DFT results

PBEsol predicts that a substitutional Ge impurity at the Si site (GeSi) (next to 4 Hf, 4 Nb and 1 Zr) in HfZrNb₂Si₂ (I4mm) (1 in 10) has a D(E) averaged from about 0.4 eV below to about 0.4 eV above EF of 0.481 states/eV per atom. LDA predicts that a substitutional Sb impurity at the P site (SbP) (next to 1 Al and 3 Ga) in Ga₆AlP₂As₅ (Cm) (1 in 6) (remark: doubtful: it includes the strain energy of another functional's geometry) has a ΔE_sub of 0.78 eV.